Compound  Functional  Remark  Calculated Tauc band gap [eV]  Index of refraction at 633 nm
melt-quenched amorphous Si0.94Al0.06O1.97  r²SCAN with HSE06's shift  a learned potential made the glass  7.57  1.469